First-principles data

Compound & Symmetry & Functional & Cell volume per atom [Å³ per atom] \\
\hline
ordered Cs0.75Rb0.25Sn & #160 & DFT-r2SCAN & 50.8 \\
BeHBr & #14 & r²SCAN+rVV10 & 17.6 \\
Hg3Pb7S10 & #12 & r²SCAN+rVV10 & 25.8 \\
NiFeP & #189 & DFT-r2SCAN & 10.9 \\
beta-scandium oxide hydroxide & - & PBE0 & 9.5 \\
FeLa2BaS5 & #140 & DFT-PBE & 24.0 \\
WN2Cl4 & #87 & r²SCAN+U+rVV10 & 22.4 \\
dipotassium cyanamide (K2CN2) & #12 & DFT-r2SCAN & 17.9 \\